DFT results

With transition-state theory on r2SCAN+rVV10, we obtain for the reaction MoCl5 → MoCl4* + Cl* at a full inhibitor layer of 2,2,6,6-tetramethyl-3,5-heptanedione (enol) (bound by Hthd → C11H19O2* + ½ H2; 1.7 per nm²), less one molecule per cell, on bare TiN(100) (1.78 nm² cell, gas at 10 Pa) (remark: not checked against measurements; its electronic state is in doubt; the product can fall back, so it assumes a further step that takes 1 s; with estimated vibrations) a log10 of the net rate per site in s⁻¹, ignoring competing reactions (250 °C) of -0.8, a log10 of the net rate per site in s⁻¹, ignoring competing reactions (400 °C) of -0.5 and a log10 of the net rate per site in s⁻¹, ignoring competing reactions (550 °C) of -0.3.

With transition-state theory on r2SCAN+rVV10, we obtain for the reaction O-H* + Hf(NMe2)4 → O-Hf(NMe2)3* + HNMe2 (Hf(NMe2)4 = tetrakis(dimethylamido)hafnium) at a full inhibitor layer of bis(dimethylamino)dimethylsilane (bound by SiMe2(NMe2)2 + H* → SiC4H12N* + C2H7N; 1.8 per nm²) on a-Al2O3 (7.2 OH/nm²) (1.11 nm² cell, gas at 10 Pa) (remark: not checked against measurements; from a constrained structure, not a true saddle; one patch of a glass that a learned potential made; the slab has a lower form; the top may be a constrained point on the way into the layer; with estimated vibrations) a log10 of the net rate per site in s⁻¹, ignoring competing reactions (150 °C) of -4.9, a log10 of the net rate per site in s⁻¹, ignoring competing reactions (250 °C) of -5.3 and a log10 of the net rate per site in s⁻¹, ignoring competing reactions (350 °C) of -5.6.

Calculations on the reaction [C6H6N]* + ZnEt2 → Et* + [C6H6N]ZnEt (ZnEt2 = diethylzinc) at a full inhibitor layer of aniline (bound by aniline + OH* → C6H6N* + H2O; 4.2 per nm²), less one molecule per cell, on a-HfO2 (6.7 OH/nm²) (1.19 nm² cell, gas at 10 Pa) with transition-state theory on rev-vdW-DF2//r2SCAN+rVV10 (remark: not checked against measurements; no saddle was found; one patch of a glass that a learned potential made; the products lie above the transition state; with estimated vibrations) yield a log10 of the net rate per site in s⁻¹, ignoring competing reactions (150 °C) of -10.4, a log10 of the net rate per site in s⁻¹, ignoring competing reactions (250 °C) of -7.6 and a log10 of the net rate per site in s⁻¹, ignoring competing reactions (350 °C) of -5.8.

Calculations on the reaction Hf(NMe2)4 → Hf(NMe2)3* + NMe2* (Hf(NMe2)4 = tetrakis(dimethylamido)hafnium) at a full inhibitor layer of butanethiol (bound by BuSH → C4H9S* + ½ H2; 5.3 per nm²), less one molecule per cell, on W(110)-(2×1)-O (0.5 ML, threefold hollow sites) (1.70 nm² cell, gas at 10 Pa) with transition-state theory on rev-vdW-DF2//r2SCAN+rVV10 (remark: not checked against measurements; from a constrained structure, not a true saddle; the final products' energy is unknown; the reference layer relaxed to a lower form; with estimated vibrations) yield a log10 of the net rate per site in s⁻¹, ignoring competing reactions (150 °C) of -41.8, a log10 of the net rate per site in s⁻¹, ignoring competing reactions (250 °C) of -35.2 and a log10 of the net rate per site in s⁻¹, ignoring competing reactions (350 °C) of -30.7.

With transition-state theory on r2SCAN+rVV10, we obtain for the reaction MoO2(acac)* + H2 → MoHO(OH)(acac)* on Cu2O(100) with 5.6 bridging OH per nm² (a model of copper's native oxide), carrying the product of O-H* + MoO2(acac)2 → O-MoO2(acac)* + Hacac (1.43 nm² cell, gas at 10 Pa) (remark: not checked against measurements; the precursor's own reaction is doubtful; the product can fall back, so it assumes a further step that takes 1 s; with estimated vibrations) a log10 of the net rate per site in s⁻¹, ignoring competing reactions (150 °C) of -15.2, a log10 of the net rate per site in s⁻¹, ignoring competing reactions (250 °C) of -14.4, a log10 of the net rate per site in s⁻¹, ignoring competing reactions (350 °C) of -13.9 and a log10 of the net rate per site in s⁻¹, ignoring competing reactions (450 °C) of -13.6.

With transition-state theory on ωB97M-V//r2SCAN+rVV10, we obtain for the reaction C-H* + RuO4 → C-(RuO4·H)* on SiO2(101) (α-cristobalite, OCH3 coverage 4.9 nm⁻²) (1.63 nm² cell, gas at 10 Pa) (remark: r2SCAN+rVV10 missed its lab check on sticking probabilities; its electronic state is in doubt) a log10 of the net rate per site in s⁻¹, ignoring competing reactions (150 °C) of -6.2, a log10 of the net rate per site in s⁻¹, ignoring competing reactions (250 °C) of -5.1, a log10 of the net rate per site in s⁻¹, ignoring competing reactions (350 °C) of -4.3 and a log10 of the net rate per site in s⁻¹, ignoring competing reactions (450 °C) of -3.7.

With transition-state theory on optB88-vdW//r2SCAN+rVV10, we obtain for the reaction Hf(NMe2)4 → Hf(NMe2)3* + NMe2* (Hf(NMe2)4 = tetrakis(dimethylamido)hafnium) at a full inhibitor layer of butanethiol (bound by BuSH → C4H9S* + H*; 4.4 per nm²), less one molecule per cell, on bare NiSi(010), in the setting Pnma, whose b is the shortest axis (1.13 nm² cell, gas at 10 Pa) (remark: not checked against measurements; crowded by its periodic images; from a constrained structure, not a true saddle; the final products' energy is unknown; the reference layer relaxed to a lower form; the slab has a lower form; with estimated vibrations) a log10 of the net rate per site in s⁻¹, ignoring competing reactions (150 °C) of -41.5, a log10 of the net rate per site in s⁻¹, ignoring competing reactions (250 °C) of -34.9 and a log10 of the net rate per site in s⁻¹, ignoring competing reactions (350 °C) of -30.4.

Calculations on the reaction HfCl4 → HfCl3* + Cl* at a full inhibitor layer of bis(dimethylamino)dimethylsilane (bound by SiMe2(NMe2)2 → SiC4H12N* + C2H6N*; 1.3 per nm²) on distorted cubic TaN(100), bare (1.54 nm² cell, gas at 10 Pa) with transition-state theory on optB88-vdW//r2SCAN+rVV10 (remark: not checked against measurements; its electronic state is in doubt; the ideal slab's distortion is peculiar to this cell; the product can fall back, so it assumes a further step that takes 1 s; with estimated vibrations) yield a log10 of the net rate per site in s⁻¹, ignoring competing reactions (150 °C) of -5.0, a log10 of the net rate per site in s⁻¹, ignoring competing reactions (250 °C) of -4.5 and a log10 of the net rate per site in s⁻¹, ignoring competing reactions (350 °C) of -5.9.

Calculations on the reaction C5H13O2Si* + H2O → C5H14O3Si + H* at a full inhibitor layer of trimethoxy(propyl)silane (bound by Si(nPr)(OMe)3 + H* → SiC5H13O2* + CH4O; 2.0 per nm²) on a-WO3 surface (4.1 OH nm⁻²) representing the native oxide of tungsten (1.46 nm² cell, gas at 10 Pa) with transition-state theory on ωB97M-V//r2SCAN+rVV10 (remark: r2SCAN+rVV10 missed its lab check on layers' densities and losses; one patch of a glass that a learned potential made) yield a log10 of the net rate per site in s⁻¹, ignoring competing reactions (150 °C) of -8.3, a log10 of the net rate per site in s⁻¹, ignoring competing reactions (250 °C) of -6.7, a log10 of the net rate per site in s⁻¹, ignoring competing reactions (350 °C) of -5.6 and a log10 of the net rate per site in s⁻¹, ignoring competing reactions (450 °C) of -4.7.

Calculations on the reaction O-H* + TiCl4 → O-TiCl3* + HCl at a full inhibitor layer of acetylacetone (enol) (bound by Hacac + OH* → C5H7O2* + H2O; 2.0 per nm²), less one molecule per cell, on a-TiO2 (4.1 OH/nm²) (1.46 nm² cell, gas at 10 Pa) with transition-state theory on ωB97M-V//r2SCAN+rVV10 (remark: not checked against measurements; one patch of a glass that a learned potential made; with estimated vibrations) yield a log10 of the net rate per site in s⁻¹, ignoring competing reactions (150 °C) of 3.8, a log10 of the net rate per site in s⁻¹, ignoring competing reactions (250 °C) of 3.2 and a log10 of the net rate per site in s⁻¹, ignoring competing reactions (350 °C) of 2.7.

With transition-state theory on optB88-vdW//r2SCAN+rVV10, we obtain for the reaction CoCp(CO)2 → Co(C5H5)(CO)* + CO* (CoCp(CO)2 = dicarbonyl(cyclopentadienyl)cobalt) on clean Mo(110) (1.12 nm² cell, gas at 10 Pa) (remark: r2SCAN+rVV10 missed its lab check on sticking probabilities; a structure isn't fully relaxed; the adsorbed molecule has a nearly broken bond; the product can fall back, so it assumes a further step that takes 1 s) a log10 of the net rate per site in s⁻¹, ignoring competing reactions (150 °C) of 2.5, a log10 of the net rate per site in s⁻¹, ignoring competing reactions (250 °C) of 2.2, a log10 of the net rate per site in s⁻¹, ignoring competing reactions (350 °C) of 2.0 and a log10 of the net rate per site in s⁻¹, ignoring competing reactions (450 °C) of 1.8.

With transition-state theory on optB88-vdW//r2SCAN+rVV10, we obtain for the reaction [C4H9O3P]H* + MoCl5 → [C4H9O3P]MoCl4* + HCl at a full inhibitor layer of butylphosphonic acid (bound by BuPO3H2 + OH* → PC4H10O3* + H2O; 4.7 per nm²) on amorphous Ta2O5 with 4.7 OH per nm² (1.27 nm² cell, gas at 10 Pa) (remark: not checked against measurements; an unconfirmed saddle; one patch of a glass that a learned potential made; the slab has a lower form; with estimated vibrations) a log10 of the net rate per site in s⁻¹, ignoring competing reactions (550 °C) of -10.4.